Calculated properties

Within r2SCAN + transition-state theory, a 2H-filled V_O in a-InGaZnO4 (cooled at 270 K/ps) (average over sites) (remark: a learned potential made the glass; not checked against measurements) is found to have a log10 of the lowest-barrier hop's rate per second (charge 0, from two H on metals to one H on metal and a hydroxyl, at 100 °C) of -2.3, a log10 of the lowest-barrier hop's rate per second (charge 0, from two H on metals to one H on metal and a hydroxyl, at 250 °C) of 2.1 and a log10 of the lowest-barrier hop's rate per second (charge 0, from two H on metals to one H on metal and a hydroxyl, at 400 °C) of 4.6.